DFT results

Ti3WN4 (P-3m1, #164) was studied in LDA, where its volume equals 9.5 Å³ per atom.